DFT results

(1 0 0) AlNaTe2 surface (#33), against: water by band alignment in G0W0 (on r2SCAN's bands) => IP (G0W0) 7.02 eV, depth of the G0W0 quasiparticle conduction band edge below the vacuum level 3.28 eV, CBM energy above the H⁺/H₂ redox level at pH 7 (G₀W₀) 0.75 eV, O₂/H₂O redox energy at pH 7 relative to the G0W0 quasiparticle VBM 1.76 eV, lesser of the water reduction and oxidation margins at pH 7 from G_0W_0 band edges of the most stable face 0.75 eV
Al3Au2Pd3Ni (#107) by r²SCAN => E_form -0.62 eV atom⁻¹
TcKN2 (#64) by r2SCAN+rVV10 => calculated E_gap 0.00 eV
Sc2Sr2O5 (#46), substitutional N impurity at the O site by r2SCAN, against HSE06's band edges => donor ionisation energy (EC − ED) 3.29 eV, energy of the defect's acceptor level (E_VBM = 0) 1.95 eV, depth of the deepest energy level introduced by nitrogen 1.95 eV
Pb2ZrO6 (P21/c) by r²SCAN => density ρ 8.13 g/cm^3, energy relative to the most stable decomposition products 45 meV atom⁻¹, cohesive energy 5.00 eV atom⁻¹
(0 1 0) CoAgSbTe3 surface (#4), slab: large by RPBE => DFT-RPBE adsorption energy E_ads of H 0.05 eV, DFT-RPBE adsorption energy E_ads of Cl -0.42 eV, hydrogen adsorption energy minus chlorine adsorption energy calculated with the RPBE functional 0.47 eV
Ga2ZnGeN4 (#82) by r²SCAN => density ρ 6.11 g/cm^3, energy relative to the most stable decomposition products 18 meV atom⁻¹, cohesive energy 4.25 eV atom⁻¹
Rh2Ru (#166) by r²SCAN => density ρ 12.44 g/cm^3, energy relative to the most stable decomposition products 6 meV atom⁻¹, cohesive energy 5.73 eV atom⁻¹, total density of states (TDOS) at EF 1.09 per eV per atom
GaTi4Ge3Sb3Te (#129) by r²SCAN => bulk modulus K 102 GPa
(11-20) hP6-WB2 surface by r²SCAN => electron work function 4.35 eV
ErKS2 (#166), start: r²SCAN by G0W0@r2SCAN (remark: 4f levels left out) => min. Eg^dir (G0W0, r2SCAN start) 5.02 eV, difference between the direct and fundamental band gaps (G0W0 from r2SCAN) 0.86 eV
(1 1 0) Ga2BeGeN4 surface (#31) by r²SCAN => γ_surf 1.75 J m⁻²
ZnBeFe14 (#123) by r²SCAN => max. atomic moment 2.82 μ_B, volume magnetization μ0M 2.29 T, magnitude of the spin polarization at the Fermi level 52 %, energy gain of the FM state over the most stable alternative spin configuration 34 meV per magnetic atom
Pd2MgNd2 (#127) by r²SCAN => modulus of rigidity 25 GPa, Young modulus 66 GPa
Ir2La (#227) by r²SCAN => E_form -0.78 eV atom⁻¹
TlScSiS4 (C2/m) by HSE06 => calculated E_gap 2.89 eV